First-principles data

Task: estimate the HSE06 result for Tl$_{2}$GeSe$_{3}$ in #2 ((001)-plane biaxial strain: -1.5%).
Answer: electron effective mass 0.38 m₀